Computed values

HSE06 predicts that a (221) slab of chromium(II) oxide in Cccm (a half layer of Cr termination above O, from the bulk band edges) has an electron affinity (EA) of 2.39 eV.

HSE06 gives a (110) slab of Ag₂CdSiO₄ in I4̄ (a half layer of AgCd termination above O, from the bulk band edges) an electron affinity (EA) of 4.23 eV.

r²SCAN+rVV10 predicts that a (101̄1) slab of BaSrAs₂ in P6̄2m (a half layer of Sr termination above BaAs, from the bulk band edges) has an electron affinity (EA) of 2.38 eV.

HSE06 predicts that a (111̄) slab of β-magnesium pyrophosphate in C2/m (a half layer of O termination above a half layer of O and P, from the bulk band edges) has an electron affinity (EA) of 2.64 eV.

r2SCAN gives the (11-1) surface of Lu5Ru2O12 in C2/m (ending in Lu over 2 O, from the bulk band edges) an electron affinity (EA) of 4.51 eV.

r²SCAN+U gives the (10-1) surface of CrSiF6 in P-1 (ending in F over F and F, from the bulk band edges) an electron affinity (EA) of 3.61 eV.

r2SCAN predicts that a (110) slab of potassium hydride in Fm3̄m (KH termination above KH, from the bulk band edges) has an electron affinity (EA) of 0.28 eV.

HSE06 gives a (011) slab of C₂H₈Br₃CuNO in P1̄ (Cu termination above OH, from the bulk band edges) an electron affinity (EA) of 4.99 eV.